First-principles data

| formula | space group | case | method | DOS near EF (about ±0.4 eV) [states/eV per atom] | defect–defect interaction energy (negative if attractive) [eV] |
|---|---|---|---|---|---|
| Ta₄SbS₇ | C2/m, monoclinic | dopants close together | r²SCAN+D3(BJ) | 0.483 | -0.576 |